| Compound | Space group | Theory | Result |
|---|---|---|---|
| Pd5Ru | C2/m | MACE-MPA-0 (machine-learned potential) | min. optical phonon freq. at Γ (imag. as negative) 91.04 cm^-1 |
| C4MoSiTi2 | P3m1 | DFT (PBEsol) | min. optical phonon freq. at Γ (imag. as negative) 70.60 cm^-1 |
| C10H2Cl2O2S2 | P2_1/c | r2SCAN+D3(BJ) | min. optical phonon freq. at Γ (imag. as negative) 15.69 cm^-1 |
| AsGaP3Sb3 | Pm | PET-OMat-S (machine-learned potential) | min. optical phonon freq. at Γ (imag. as negative) 61.78 cm^-1 |
| ordered In0.6Al0.4P | P4/mmm | PET-OMat-S (machine-learned potential) | min. optical phonon freq. at Γ (imag. as negative) 19.17 cm^-1 |
| CaS3Sn2 | I4/mmm | DFT (PBEsol) | min. optical phonon freq. at Γ (imag. as negative) 55.54 cm^-1 |
| CN2Zn | I-42d | DFT (PBEsol) | min. optical phonon freq. at Γ (imag. as negative) 54.56 cm^-1; ⟨ε∞⟩ 3.675; mean long-wavelength refractive index 1.917; double refraction (ne − no) 0.481 |
| Co2Fe2In | R-3m | PET-OMat-S (machine-learned potential) | min. optical phonon freq. at Γ (imag. as negative) 169.2 cm^-1 |